Simulation summary

| Formula | Theory | Remark | Result |
|---|---|---|---|
| single Cr atom on freestanding 1H-WS2 monolayer with two adjacent S column vacancies (four S atoms missing) | rev-vdW-DF2 on r²SCAN+rVV10 geometries | the same calculation in r2SCAN+rVV10 missed its lab check | E_ads at the most favorable site, referenced to the isolated atom, positive for binding 2.88 eV; energy of the lowest-energy site referenced to the adatom on the pristine sheet -1.80 eV |
| one Rh atom on a substrate-free 1H-WS2 single layer with an isolated S vacancy in the upper atomic plane of S | rev-vdW-DF2 on r²SCAN+rVV10 geometries | the same calculation in r2SCAN+rVV10 missed its lab check | E_ads at the most favorable site, referenced to the isolated atom, positive for binding 5.01 eV; penetration transition-state energy vs. free atom 0.44 eV; energy of the lowest-energy site referenced to the adatom on the pristine sheet -2.02 eV; saddle-point energy for permeation through the sheet, relative to an adatom on the pristine sheet 3.43 eV |
| one Cs atom on free-standing graphene with a 21.8° tilt boundary of pentagons and heptagons | r²SCAN+rVV10 | this method missed its lab check | E_ads at the most favorable site, referenced to the isolated atom, positive for binding 2.22 eV; penetration transition-state energy vs. free atom 13.86 eV; adsorption energy at the most stable site relative to bulk Cs, negative if more stable than the bulk -1.44 eV; E_f of the penetration transition state (μ_Cs = bulk Cs) 14.64 eV; energy of the lowest-energy site referenced to the adatom on the pristine sheet -0.48 eV; saddle-point energy for permeation through the sheet, relative to an adatom on the pristine sheet 15.61 eV |
| isolated Sn atom on a suspended pristine 1T-SnS2 monolayer | RPBE on r²SCAN+rVV10 geometries | the same calculation in r2SCAN+rVV10 missed its lab check; may not be converged | E_ads at the most favorable site, referenced to the isolated atom, positive for binding 1.94 eV |